Simulation summary

At the r2SCAN with spin-orbit coupling, self-consistent level, cubic Pb2MnTeO6 [Fm-3m, #225] shows a magnetic anisotropy energy density K calculated self-consistently with r²SCAN of -0.11 MJ/m³ and a MCA energy per magnetic atom calculated self-consistently with r²SCAN of -0.087 meV. According to r2SCAN+rVV10, ReNF4 [I4] has a theoretical smallest valence-to-conduction band separation at the same k-point of 2.99 eV. At the r2SCAN level, L12 FePt3 [Pm-3m, #221] shows a mass per unit volume of 18.17 g/cc and an electronic density of states at the Fermi level N(E_F) of 0.72 per eV per atom. In the lab, it shows a density of 18.41 g/cm³ (isoferroplatinum, calculated from X-ray cell). According to PBE against the same mixture, tetragonal CsLa2I5 [I4/mcm, #140] (compare: mixture) has a PBE energy relative to the mixture of competing phases of 42 meV atom⁻¹.